formula & space group & case & functional & result \\
\hline
Ag2GaPd4Zn & P4/mmm & - & r²SCAN & density ρ 10.70 g/cm^3; mean nearest-neighbour distance 2.654 Å; lattice parameter a 4.140 Å; c-axis length 7.035 Å; Ga-site bond length averaged over the 12 nearest neighbours 2.700 Å \\
BiGeI6Rb & P312 & - & PET-OMat-S+D3(BJ) (machine-learned potential) & B0 13 GPa \\
Li6Pd & R-3m & - & r²SCAN & mean atomic volume 16 Å³ per atom \\
C16H11N3 & P-1 & at 3 GPa & HSE06+D3 & calculated band-gap energy 2.3 eV \\